Calculated properties

K2TiWN4 (I-4)
functional: hybrid DFT (HSE06)
calculated smallest valence-to-conduction band separation at the same k-point: 3.11 eV
ρ_calc: 4.36 g/cm³
energy relative to competing phases: -44 meV per atom

zinc telluride (ZnTe)
functional: r2SCAN+rVV10
hole effective mass in the heaviest direction: 0.49 m₀
energy separation between the highest and second-highest valence bands at the VBM k-point: 0.00 eV
minimum energy separation to the next conduction band for states near the CBM: 2.78 eV
smallest energy separation to the next band among states near the valence band maximum: 0.00 eV
energy of the lowest opposite-spin conduction state above the conduction band minimum: 0.00 eV
splitting between the spin-up and spin-down valence band maxima: 0.00 eV
expt.: hole mass 0.6 m_e (zinc blende, single value)

Pt2Ga7Si (P-4m2)
functional: DFT (r2SCAN)
total magnetic moment per atom: 0.00 μB per atom

KH4ClF4 (P2, no. 3)
functional: r2SCAN+rVV10
total magnetic moment per atom: 0.00 μB per atom

Heusler InAu2Y (Fm-3m, no. 225)
functional: DFT (r2SCAN)
Allen-Dynes logarithmic average frequency ωln calculated with the r2SCAN functional: 5.8 meV
intrinsic London penetration depth calculated with r²SCAN: 40 nm
clean-limit coherence length (r2SCAN): 454 nm
relative width of the superconducting gap distribution on the Fermi surface (r2SCAN functional): 43 %
λep⟨(ħω)²⟩: 51 meV²

UFe2SiC (Cmcm), wavelength: 450, thickness: 10
functional: DFT-PBEsol
smallest eigenvalue of the plasma frequency tensor: 2.09 eV
reflectivity at 450 nm: 48 %
localised surface plasmon Q factor (−ε1/ε2) for 450 nm light: 0.06
CIELAB lightness: 80
a*: -1
b*: 8

potassium calcium fluorocarbonate (KCa(CO3)F) (P-6m2, no. 187)
functional: DFT (r2SCAN)
formation energy: -2.62 eV atom⁻¹

CuK4O2I (Ama2, no. 40)
functional: a learned potential, harmonic, on a structure that the potential relaxed and DFT didn't
minimum optical mode frequency at Γ from a machine-learning force field (MLFF, imaginary modes negative): 26 cm⁻¹
ω_max(Γ) (MLIP, no LO-TO splitting): 637 cm⁻¹
lowest phonon frequency at cell-doubling wavevectors from a machine-learning potential (negative if imaginary): -4 cm⁻¹
highest phonon frequency from a machine-learned interatomic potential: 664 cm⁻¹

Ruddlesden-Popper dibarium stannate
functional: DFT (r2SCAN)
calculated band-gap energy: 3.45 eV

scandium monoselenide (ScSe) (P63/mmc, no. 194)
functional: DFT-PBEsol
line resistivity at 8 nm linewidth and 300 K (square cross-section): 37.0 uOhm cm

Zn2Li9P2F7 (P4/nmm, no. 129)
functional: a learned potential, at 300 K with vibrations, on a structure that the potential relaxed and DFT didn't
volume at 300 K from a machine-learned potential including vibrational effects: 10.74 Å3/atom

Zr2HfNaN4 (Cmmm, no. 65)
functional: DFT (r2SCAN)
bulk modulus B: 212 GPa

ThIrSb (F-43m)
functional: DFT (r2SCAN)
high-frequency dielectric constant ε∞: 20.81
lowest optical phonon frequency at Γ: 89 cm⁻¹
frequency of the highest optical mode at the Γ point (LO–TO splitting included): 153 cm⁻¹

trisodium niobate (Na3NbO4) (I-43m, no. 217)
functional: r2SCAN, of the electrons alone, at long wavelengths
optical refractive index: 1.732
birefringence Δn: 0.000

Zn5Sb2Br4 (I-4)
functional: r2SCAN+rVV10
ρ_calc: 4.82 g/cm³
energy relative to competing phases: 36 meV per atom
cohesive energy: 2.35 eV atom⁻¹

Hf2SrBaO6 (Imm2, no. 44)
functional: DFT (r2SCAN)
ρ_calc: 7.95 g/cm³
energy relative to competing phases: 13 meV per atom
cohesive energy: 7.00 eV atom⁻¹

orthorhombic-II zirconium oxide
functional: DFT (r2SCAN)
formation energy: -3.65 eV atom⁻¹
expt.: ZrO2 (monoclinic, P21/c): formation enthalpy -261.5 kcal/mol (298 K)

GaKSbH (Pmn21, no. 31), temperature: 300, bands: hse06, carriers: electrons, doping: 19
functional: strained cells' stresses (r2SCAN)
longitudinal modulus CL as entered in AMSET: 47 GPa

disodium carbonate (Na2CO3) (C2/c, no. 15)
functional: DFT (r2SCAN)
formation energy: -1.88 eV atom⁻¹
expt.: Na2CO3 (α): formation enthalpy -1.9531 eV/atom (298 K)

lithium tetrahydridoberyllate (Li2BeH4) (I-4, no. 82)
functional: r2SCAN+rVV10
ρ_calc: 0.69 g/cm³
energy relative to competing phases: 68 meV per atom
cohesive energy: 2.65 eV atom⁻¹

GaCdLi (Pnma, no. 62), wavelength: 350, thickness: 10
functional: PBEsol, for the best-conducting or the mean polarisation
lowest plasmon resonance energy (max-conductivity or avg. polarization): 10.14 eV

CdPt2Ca2 (Immm, no. 71)
functional: r2SCAN, from the optical spectrum
ħω_p (Drude): 5.05 eV

sodium trifluoroberyllate (NaBeF3) (R-3c, no. 167)
functional: r2SCAN+rVV10
ρ_calc: 2.49 g/cm³
energy relative to competing phases: 83 meV per atom
cohesive energy: 4.81 eV atom⁻¹

In2Mg2Li (R-3m, no. 166)
functional: r2SCAN+rVV10
volume per atom: 21.7 Å3/atom